First-principles data

| Formula | Symmetry | System | Theory | Remark | Result |
|---|---|---|---|---|---|
| AlPd | P213, No. 198 | randomly placed Pd vacancies, Pd-site fraction 12%, overall site fraction 6.2/100, no phonons, direction-averaged | LDA + Kubo-Greenwood on PBEsol geometries | not checked against measurements | residual resistivity 48.3 μΩ cm; residual resistivity per defect concentration 7.7 μΩ cm per % of sites |
| wurtzite gallium mononitride | P63mc, No. 186 | (H_i + Fe_Ga) complex, charge +1, C3v symmetry, atom: the defect's H, with 1 N and 1 Fe as neighbours | r²SCAN | - | bond angle N-H-Fe 180 degrees |